{"compound": "Cs₄CrSnBr₁₂", "space_group": "R3̄m", "method": "GGA-PBEsol", "calculated band gap [eV]": 0.00}
{"compound": "KGa₆", "space_group": "Pm3̄m", "method": "HSE", "calculated band gap [eV]": 0.00}
{"compound": "Ti₂Pt₃", "space_group": "Immm", "method": "PBEsol+DMFT", "calculated band gap [eV]": 0.00}
{"compound": "P4S9", "space_group": "P21/c", "system": "-1% uniaxial strain along [100]", "method": "HSE06+D3(BJ)", "calculated band gap [eV]": 3.44}